First-principles data

At the r²SCAN level, V6BiP (space group F4132, cubic) shows a net magnetic moment μ of 0.00 Bohr magnetons per atom. According to r²SCAN, VCoAs (space group F-43m, cubic) has a maximum atomic magnetic moment μ_max of 1.28 Bohr magnetons, a magnetisation μ0M of 0.28 T and an absolute spin polarisation at the Fermi level of 100 %. At the r²SCAN level, Hf4CrC5 (space group I4/m, tetragonal) shows a net magnetic moment μ of 0.00 Bohr magnetons per atom. According to r²SCAN, MnAlB (space group Cmcm, orthorhombic) has a crystallographic density Dx of 4.89 g/cc, an E_compound − E_competing phases of 32 meV per atom, a cohesive energy (E_coh) of 4.64 eV per atom and a density of states at the Fermi level of 0.26 per eV per atom. At the r²SCAN level, CsHgBi (space group Cmcm, orthorhombic) shows a formation energy per atom of -0.35 eV per atom. At the r²SCAN level, the TaMn2Fe6 (02-21) surface (space group R-3, rhombohedral) shows a surface formation energy of 2.45 J/m^2. According to optB86b-vdW, SrB2O3(OH)2 (space group P21, monoclinic) has a calculated minimum direct energy gap of 5.73 eV. At the r2SCAN+U level, Y2AgNiO5 (space group Pbcm, orthorhombic) (remark: the magnetic order is undecided) shows a maximum atomic magnetic moment μ_max of 1.75 Bohr magnetons, a magnetisation μ0M of 0.00 T and a ferromagnetic stabilization energy relative to the lowest competing magnetic order of 0.0 meV per magnetic atom.